Computed values

Measurements on unstrained NiFe (tetrataenite, P4/mmm) find a density of 8.275 g/cm³ (calculated from cell).
Task: estimate the DFT-PBE result for NiFe (P4/nmm, tetragonal) (-2% equibiaxial strain in (110)).
Answer: cell parameter a 2.510 Å, unit cell dimension c 7.127 Å, D_calc 8.485 g/cc, mean distance to the closest neighbouring atom 2.460 Å, maximum distance from Fe to its first-shell neighbors 2.613 Å and strain perpendicular to the (110) plane 3.027 %

Task: estimate the DFT-PBE result for zinc-blende SnC (F-43m) (at 8 GPa).
Answer: cell parameter a 4.993 Å, D_calc 6.976 g/cc, mean distance to the closest neighbouring atom 2.162 Å, shortest C–neighbor distance in the first coordination shell 2.162 Å, maximum distance from C to its first-shell neighbors 2.162 Å and ΔV/V_0 -5.565 %